Computed values

Formula; Space group; System; Functional; Remark; Result
Mg2Cd4SSe5; Pm; Sb substituting for Se (site 1 of 5), 1 in 10; hybrid DFT (HSE06); doubtful: it includes the strain energy of another functional's geometry; energy of substitution 3.15 eV
UCaO4; R-3m; neutral U vacancy, 24-atom cell; hybrid DFT (HSE06); -; "calculated E_LUMO − E_HOMO 0.000 eV; total spin magnetic moment of the cell 6 μ_B; maximum local spin moment 0.791 μ_B"